DFT results

DFT (r2SCAN) predicts that Ho(CH3ON)2(HCO2)3 [C2] has a hole effective mass at 13 degrees from the direction perpendicular to the ab plane of 2.5 m0, a hole eff. mass (b direction) of 8.6 m0 and a hole effective mass m_h* at 13° from [100] of 12 m0.
r²SCAN+rVV10 gives C13H16FNO [P2_1] a hole eff. mass (b direction) of 21 m0, a m* of holes at 3° from the c-axis of 21 m0 and a hole mass 3° off the bc-plane normal of 38 m0.
DFT (r2SCAN) gives NbSnScO6 [P4_2nm] a m* of holes parallel to the (001) plane of 1.8 m0 and a hole mass parallel to the c-axis of 2.1 m0.
DFT (r2SCAN) gives K2Cu3Se4O12 [P-1] a hole effective mass m_h* at 21° from [100] of 16 m0 and a hole effective mass at 6° from [101] of 29 m0.
r²SCAN+rVV10 predicts that TiRb2Se2S [P-1] has a hole effective mass at 14° from [11−1] of 2.6 m0, a hole effective mass at 13° from [011] of 5.5 m0 and a hole mass 19° off the bc-plane normal of 10 m0.
r²SCAN+rVV10 predicts that NaP15 [P-1] has a hole effective mass at 9° from [110] of 1.5 m0, a hole effective mass at 6° from [1−1−1] of 2.0 m0 and a hole effective mass at 16° from [1−11] of 8.8 m0.
r²SCAN+rVV10 predicts that C10H22N4O8 [P1] has a hole effective mass m_h* at 5° from [100] of 17 m0.
DFT (r2SCAN) gives Hg2VO7P [Cm] a hole effective mass at 24° from [101] of 0.83 m0, a hole eff. mass (b direction) of 1.3 m0 and a hole effective mass along [10−1] of 6.8 m0.
r²SCAN+rVV10 predicts that C14H10O5 [P-1] has a hole effective mass at 28° from [01−1] of 2.6 m0, a hole effective mass at 26° from [111] of 11 m0 and a hole mass 27° off the bc-plane normal of 37 m0.
r²SCAN+rVV10 gives TlHfS2Cl [P21/m] a hole effective mass m_h* at 4° from [100] of 0.50 m0, a hole eff. mass (b direction) of 1.0 m0 and a hole effective mass at 4 degrees from the direction perpendicular to the ab plane of 8.2 m0.
r²SCAN+rVV10 predicts that NpSc2Rb2S6 [C2/m] has a hole eff. mass (b direction) of 3.6 m0 and a hole effective mass along a of 7.7 m0.
r²SCAN+rVV10 predicts that Na2GaAlTe4 [I-4] has a m* of holes parallel to the (001) plane of 0.87 m0 and a hole mass parallel to the c-axis of 0.34 m0.